{"formula": "Ru monomer on W(110) with a quarter of the first-layer atoms replaced by Sb", "xc": "RPBE", "remark": "the same calculation in r2SCAN+rVV10 missed its lab check on metal adatoms; the adatom is metastable, as it's lower once it enters or rearranges the surface; the adatom is partly embedded, or the surface buckles under it; the added element's arrangement is assumed", "adsorption energy relative to the free atom (negative = bound) [eV]": -5.344}
{"formula": "amorphous Ga-Zn oxide (Ga:Zn = 1:1)", "case": "O atom (bonded to 1 Ga and 2 Zn; to 2 Ga and 2 Zn without the defect; 2.00 Å from the defect) at interstitial H (charge +1; as a hydroxyl; nearest metals Zn at 2.4 Å, Zn at 2.4 Å, Zn at 2.5 Å, Ga at 2.6 Å and Ga at 2.7 Å)", "xc": "HSE06 on r²SCAN geometries", "remark": "such values missed their lab check; a learned potential made the glass; includes a lasting rearrangement of the glass; the sign means little, as η is near 1", "oxygen-17 quadrupolar coupling C_Q [MHz]": -3.02}
{"formula": "MgAl2O4 spinel", "sg": "Fd-3m", "case": "Mo on Mg's site", "xc": "HSE06", "emission FWHM at 300 K for hole capture in charge state +1 [eV]": 0.84}
{"formula": "surface reaction CH₃CH(CH)NCHCNC(CH₂)CH₂_ads → CH₃CH(C)NCHCNC(CH₂)CH₂_ads + H_ads on single-crystal Ni(111)", "xc": "RPBE//rev-vdW-DF2", "energy barrier for the surface reaction from the adsorbed initial state [eV]": 0.59}
{"formula": "Fe2P-type Pt₂Ge", "case": "crystal structure from r2SCAN", "xc": "r2SCAN", "ballistic conductance per unit area across the (0001) plane [×10¹⁵ S/m²]": 0.464, "ballistic conductance per unit area across the (101̄0) plane [×10¹⁵ S/m²]": 0.309, "ballistic conductance per unit area across the (112̄0) plane [×10¹⁵ S/m²]": 0.319, "ballistic conductance per unit area across the (101̄1) plane [×10¹⁵ S/m²]": 0.422}
{"formula": "pair of neutral Tc and Au atoms in vacuum", "case": "lowest-energy electronic solution found, classical scattering integral over the repulsive part of the pair potential, energy as E_CM", "xc": "scalar-relativistic CCSD(T)", "remark": "not checked against measurements", "elastic momentum-transfer cross section Q_m at 100 eV [Å²]": 5.22}
{"formula": "Pt single atom on pristine 1H-phase MoSe₂ monolayer, free-standing", "xc": "r²SCAN+rVV10", "remark": "this method missed its lab check", "depth of the deepest binding site below the free-atom energy (positive if bound) [eV]": 2.99, "energy at the most stable site relative to bulk Pt [eV]": 3.12}
{"formula": "a-InGaZnO₄ cooled at a rate of 3 × 10¹² K/s", "case": "O atom (bonded to 2 In and 1 Ga at 1.84 to 2.15 Å), quenched sample no. 3, free of defects", "xc": "LAK on r²SCAN geometries", "remark": "such values missed their lab check; a learned potential made the glass", "oxygen-17 quadrupolar coupling C_Q [MHz]": 4.92}
{"formula": "hydroxylated bixbyite Y₂O₃(111) with 3.1×10¹⁴ cm⁻² bridging OH groups", "case": "reaction OH* + aniline → NHPh* + H2O (surface group's replacement), 1.94 nm² surface cell", "xc": "r²SCAN+rVV10", "remark": "not checked against measurements", "E_ads of the unreacted molecule (negative = bound) [eV]": -1.44, "reaction energy ΔE, separated reactants → separated products, at the most favorable site found [eV]": 0.17}
{"formula": "ZrO₂(100) thin-film capacitor (tetragonal P42/nmc phase, Mo(110) electrodes, short-circuited)", "case": "8 cation planes thick, clamped to the polar phase's lattice, pseudocubic indices, fourfold axis in the plane along the polar phase's long axis, bcc Mo strained to fit the film, abrupt single-domain model", "xc": "LDA on r²SCAN+rVV10 geometries", "remark": "not checked against measurements", "ΔE vs. the same capacitor with a polar film [meV per formula unit]": 22, "part of the energy relative to the polar capacitor that comes from the two interfaces and the field [J/m²]": -0.10}
{"formula": "Mg2Cu", "sg": "Fddd", "case": "(111) top surface, current along [1-10], single crystal with fully diffuse surfaces, with a the shortest axis and c the longest", "xc": "r²SCAN + a Boltzmann size-effect model", "remark": "not checked against measurements; its bulk resistivity comes from a calculation that missed its lab check", "thin-film resistivity at 295 K and 5 nm thickness [μΩ-cm]": 16.3, "thin-film resistivity at 295 K and 10 nm thickness [μΩ-cm]": 11.9, "thin-film resistivity at 295 K and 20 nm thickness [μΩ-cm]": 9.32}
{"formula": "unmodified ZrO₂(1̄11) in the monoclinic phase", "case": "ordered monolayer of the carboxylic acid C13H26O2 (R-COOH → RCOO* + H*, R = dodecyl, H* on a surface anion), 2.25 molecules/nm², 1 per cell", "xc": "optB88-vdW on rev-vdW-DF2 geometries", "remark": "not checked against measurements", "SAM formation energy per molecule vs the unfunctionalized surface and gas-phase precursor (negative if exothermic) [eV]": -3.74}
{"formula": "non-crystalline Al₂O₃", "case": "reaction Al-O + H2O → Al-OH + H-O of one molecule with one Al-O bond, local geometry of one site picked for low-energy transition and final states: 1.83 Å bond from the attacked Al (5 O ligands) to the leaving O (bound to 3 Al, angles to the bond 118° and 148°)", "xc": "PBE0-D3(BJ) on r²SCAN+rVV10 geometries", "remark": "the same calculation in r2SCAN+rVV10 missed its lab check on reaction energies; a learned potential made the glass; other bonds change too; the search is unsure in glasses with a metal; includes a lasting rearrangement of the glass", "net reaction energy E_rxn (reference: molecule in vacuum and empty glass matrix, negative values favorable) [eV]": -0.92}
{"formula": "bare Mo(110)", "case": "reaction Hf(NMe2)4 → C8H23HfN4* + H* (by C-H scission; Hf(NMe2)4 = tetrakis(dimethylamido)hafnium) at a full inhibitor layer of acetic acid (bound by AcOH → C2H3O* + O* + ½ H2; 3.9 per nm²), less one molecule per cell,, 1.54 nm² cell", "xc": "r²SCAN+rVV10", "remark": "not checked against measurements; an unconfirmed saddle", "transition-state level, with the zero of energy at the separated reactants [eV]": -1.45, "activation barrier from the adsorbed state [eV]": 0.31, "shift of the transition-state energy by the inhibitor, inhibited less uninhibited surface, each at its best site [eV]": 1.80}
{"formula": "pair of neutral Mn and Sn atoms in vacuum", "case": "Mn → Sn (at rest), vs. E_lab, classical scattering on the repulsive part of V(r), lowest state found", "xc": "scalar-relativistic r²SCAN", "remark": "not checked against measurements", "stopping cross section due to elastic nuclear collisions at 146 eV [eV Å²]": 286, "stopping cross section due to elastic nuclear collisions at 439 eV [eV Å²]": 524, "stopping cross section due to elastic nuclear collisions at 1463 eV [eV Å²]": 917, "stopping cross section due to elastic nuclear collisions at 4388 eV [eV Å²]": 1460}
{"formula": "gaseous TeMe(NCO)", "case": "name: (isocyanato)(methyl)tellurium", "xc": "ωB97M-V//ωB97X-D3(BJ)", "change in cation energy upon geometry optimization from the neutral structure [eV]": -0.13, "anion relaxation energy (E_relaxed − E_neutral geometry) [eV]": -1.19}
{"formula": "SiF₂I(ads) → SiFI(ads) + F(ads) on Si-terminated RhSi(011) (MnP type, axes b < a < c)", "xc": "rev-vdW-DF2", "TS F···Si distance (bond cleavage) [Å]": 1.76, "magnitude of the imaginary vibrational wavenumber at the saddle point, slab kept rigid [1/cm]": 24, "q_Bader(ads) at the TS [e]": -0.15, "ZPVE correction to the forward barrier height [eV]": -0.02}
{"formula": "amorphous SiO₂ surface bearing 4.1 OH groups per nm²", "case": "reaction O-H* + ZnEt2 → O-ZnEt* + C2H6 (ZnEt2 = diethylzinc) at a full inhibitor layer of (dimethylamino)trimethylsilane (bound by SiMe3(NMe2) + H* → SiC3H9* + C2H7N; 2.8 per nm²), 1.45 nm² supercell", "xc": "r²SCAN+rVV10", "remark": "not checked against measurements; one patch of a glass that a learned potential made; the slab has a lower form", "transition-state level, with the zero of energy at the separated reactants [eV]": 0.41, "activation barrier from the adsorbed state [eV]": 0.99, "ΔE_r for forming the adsorbed products from the non-interacting reactants [eV]": -1.50, "reaction energy to the fully separated products, referenced to the separated reactants [eV]": -1.26}
{"formula": "bare Pt(111) surface", "case": "one impact of a neutral 6.8 eV Xe atom, incident axis tilted 45° from the surface normal, two top-layer Pt atoms 1.72 and 1.99 Å off axis, slab T = 0 K", "xc": "r²SCAN molecular dynamics", "remark": "one trajectory, not a mean", "E_kin of the remaining atoms at the final time step (417 fs) [eV]": 0.75, "end-of-run PE gain (after 417 fs) [eV]": 0.94, "heat carried away to the surrounding material via damping during the entire 417 fs simulation [eV]": 0.49}
{"formula": "AlIr", "sg": "Pm3̄m, #221", "case": "decohesion between adjacent (100) planes, cleavage between adjacent Al and Ir planes spaced 1.50 Å apart", "xc": "r2SCAN", "decohesion stress at 1.05 Å opening without atomic relaxation [GPa]": 33.0, "decohesion stress at 1.4 Å opening without atomic relaxation [GPa]": 26.1, "decohesion stress at 1.9 Å opening without atomic relaxation [GPa]": 17.2, "decohesion stress at 2.6 Å opening without atomic relaxation [GPa]": 8.94, "decohesion stress at 3.6 Å opening without atomic relaxation [GPa]": 2.85}
{"formula": "ligand redistribution SiH₂I₂(g) + Zn(C₂H₅)₂(g) → SiH₂ICH₂CH₃(g) + Zn(C₂H₅)I(g)", "xc": "transition-state theory with Eckart tunneling on PBE0-D3(BJ)//ωB97X-D3(BJ)", "remark": "not checked against measurements", "log₁₀ of the second-order rate constant (cm³ molecule⁻¹ s⁻¹) in the infinite-pressure limit at 100 °C": -23.4, "log₁₀ of the second-order rate constant (cm³ molecule⁻¹ s⁻¹) in the infinite-pressure limit at 200 °C": -21.9, "log₁₀ of the second-order rate constant (cm³ molecule⁻¹ s⁻¹) in the infinite-pressure limit at 300 °C": -20.8, "log₁₀ of the second-order rate constant (cm³ molecule⁻¹ s⁻¹) in the infinite-pressure limit at 400 °C": -20.1}
{"formula": "Ga_S defect in a free-standing 2H-WS₂ monolayer", "xc": "r²SCAN+rVV10", "stable charge state at midgap Fermi level [e]": 0.00}
{"formula": "rhodium metal (Rh)", "sg": "Fm3̄m, #225", "case": "uniaxial tension along [100] superimposed on a constant hydrostatic pressure of 8 GPa, other stress components relaxed, stress and strain relative to the hydrostatic state", "xc": "PBEsol", "σ_true at 1% tensile strain [GPa]": 3.73, "σ_true at 2.5% tensile strain [GPa]": 9.16, "σ_true at 5% tensile strain [GPa]": 17.6, "σ_true at 7.5% tensile strain [GPa]": 25.0, "σ_true at 10% tensile strain [GPa]": 31.0}
{"formula": "amorphous WO₃ with 4.1 × 10¹⁴ OH/cm² (model of W native oxide)", "case": "reaction Ru(tmm)(CO)3 → Ru(tmm)(CO)2* + CO (Ru(tmm)(CO)3 = tricarbonyl(trimethylenemethane)ruthenium) at a full inhibitor layer of trimethoxy(propyl)silane (bound by Si(nPr)(OMe)3 + H* → SiC5H13O2* + CH4O; 2.0 per nm²), 1.46 nm² supercell", "xc": "HSE06-D3(BJ)//r²SCAN+rVV10", "remark": "not checked against measurements; an unconfirmed saddle; one patch of a glass that a learned potential made", "transition-state level, with the zero of energy at the separated reactants [eV]": 1.63, "activation barrier from the adsorbed state [eV]": 2.21, "shift of the transition-state energy by the inhibitor, inhibited less uninhibited surface, each at its best site [eV]": 0.58}
{"formula": "Sr-site-substituted SrTiO₃ in the perovskite structure (4 Ca per 8 f.u.)", "case": "one quasi-random cell, (001) film clamped to the lattice of SrRuO3, space group Pm, pseudocubic axes a ≤ b", "xc": "r²SCAN+rVV10", "remark": "not checked against measurements; the perovskite cell's tilts and polarity may come from its cation order; for one orientation of the dopants; the cell is polar, so this may be a frozen ferroelectric's response; omits the quantum motion that keeps real SrTiO3 non-polar; includes local shifts around the defects", "ionic polarization P_ion (nominal charges) [μC/cm²]": 29.7}
{"formula": "Si DB with Si_2O backbonding near the HfO₂/Si(001) interface", "case": "0.4 Å into the Si from interface 1, the upper (001) face of Si against HfO2, total charge 0, reaction: Si• + H2 → Si-H + H", "xc": "HISS", "remark": "one path at one site in one model; the released atom ends up bonded, not free; an end point may not be fully relaxed; more than one step, with one saddle converged; the same calculation in HSE06 missed its lab check", "E_TS relative to neutral DB + H₂(g) [eV]": 0.95}
{"formula": "clean GaAs(110) slab", "case": "Si atom (bonded to N and 3 C) of intact adsorbed SiMe3(NMe2), adsorbed at an areal density of 0.74/nm²", "xc": "PBEsol ΔSCF on r²SCAN+rVV10 geometries", "remark": "not checked against measurements", "Si 2p3/2 core-level shift relative to Si bonded to N and 3 C in gas-phase SiMe3(NMe2) [eV]": 0.34}
{"formula": "reaction CF₂BrI(g) + e⁻ → CF₂I⁺(g) + Br⁻(g) + e⁻", "xc": "ωB97M-V//ωB97X-D3(BJ)", "remark": "not checked against measurements", "reaction threshold energy from thermochemistry at 0 K [eV]": 7.45}
{"formula": "the gas-phase addition WOF4 + HCl → W(OH)ClF4", "xc": "ωB97X-D3(BJ)", "internuclear distance R(H-Cl) of the ruptured bond in the reaction product [Å]": 3.21, "Mayer bond order (MBO) of the cleaved H–Cl bond in the product": 0.00, "length of the newly formed W–Cl bond in the product [Å]": 2.29, "Mayer bond index for the W-Cl bond formed in the product": 1.12, "length of the newly formed H–O bond in the product [Å]": 0.96, "Mayer bond index for the H-O bond formed in the product": 0.92}
{"formula": "cobalt monosilicide (CoSi)", "sg": "P2₁3, #198", "case": "(201) surface, outer planes as cut: Si/Si/Co/Co at depths of 0.0/0.3/0.4/0.6 Å", "xc": "optB88-vdW//rev-vdW-DF2", "remark": "not checked against measurements", "surface energy [J/m2]": 2.56}
{"formula": "P21/c Hf₀.₅Zr₀.₅O₂ with 12.5% of the cations replaced by La, charge-balanced by O vacancies at 3.12% site concentration", "case": "in-plane cell vectors of the polar phase's (001) plane scaled by -2% biaxial strain, own orientation of lowest energy, one special quasi-random Hf₁₄Zr₁₄La₄O₆₂ cell", "xc": "r²SCAN+rVV10", "remark": "not checked against measurements", "shortest axis of the pseudocubic unit cell [Å]": 5.009, "intermediate-length cell edge in the pseudocubic setting [Å]": 5.182, "longest pseudocubic lattice constant [Å]": 5.435}
{"formula": "β-silicon nitride", "case": "defect pair of substitutional magnesium on the silicon site and substitutional hafnium on the silicon site, charge 0, C1 symmetry, local vibrational mode: the highest of 4, mostly of atoms other than the defect's Mg", "xc": "PBEsol at r²SCAN's lattice", "harm. freq. [1/cm]": 1186}